crystal & symmetry & case & functional & result \\
\hline
HgZn4Te5 & R3m & at 1 GPa & AM05 & calculated direct gap E_g,dir 0.441 eV \\
FrBrCl & #12 & at 1 GPa & DFT (r2SCAN) & longest Cl–X distance (X = first-shell neighbor) 2.810 angstrom; change in cell volume -8.017 % \\